DFT results

According to r²SCAN+U, LiMn3O6 [Pnnm, #58] has a volume of 9.8 Å³ per atom. According to HSEsol, GaTaO4 [Pca2_1, #29] has a volume of 9.6 Å³ per atom. At the r2SCAN level, Cu2FeTiS4 [P-4m2, #115] shows a formation energy of -0.75 eV per atom. According to PBE, K2ZrSe3 [C2/c, #15] has a volume of 33.4 Å³ per atom.